Simulation summary

A free-standing 0.99 nm diameter [100] nanowire of TaN (space group Fm-3m) (32 atoms per repeat, as Ta16N16) was studied in RPBE on rescaled r2SCAN geometries (remark: this method missed its lab check on elements' work functions), where its Φ equals 3.16 eV. HCOOH* → CHOH* + O* on Ru(0001) precovered with 1.3 cod nm⁻² (1.59 nm² cell, cod: 1,5-cyclooctadiene) was studied in harmonic transition-state theory on rev-vdW-DF2 (remark: this method missed its lab check on clean surfaces' barriers; an adsorbed state may be short-lived), where its log10 k_b (s⁻¹ per site, unit coverages) at 300 °C equals 3.2. the gas-phase dissociative electron attachment e⁻ + ZnHPh → ZnPh⁻ + H was studied in CCSD(T)//ωB97X-D3(BJ) (remark: not checked against measurements), where its 0 K thermochemical limit for the reaction equals 2.20 eV. The O atom (of those within 4 Å) whose 1s level changes most at an O vacancy (charge +2) in amorphous In-Ga-Zn oxide (In:Ga:Zn = 3:2:1) was studied in HSE06 on r2SCAN geometries (remark: such values missed their lab check; a learned potential made the glass; some sites aren't minima in HSE06; some sites include a lasting rearrangement of the glass), where its absolute value of C_Q(¹⁷O), averaged over 36 sites equals 4.09 MHz, its minimum absolute nuclear quadrupole coupling constant C_Q of oxygen-17 among 36 sites equals 1.66 MHz, its max abs(C_Q) of ¹⁷O over 36 sites equals 6.87 MHz, its SD (1σ) of abs(C_Q) for ¹⁷O over 36 sites equals 1.41 MHz, its ¹⁷O NMR quadrupolar coupling magnitude abs(C_Q), averaged over the 4 sites with 2 O–In and 1 O–Ga bonds each equals 4.75 MHz and its mean ¹⁷O abs(C_Q), 5 sites bonded to 2 In, 1 Ga and 1 Zn equals 3.20 MHz.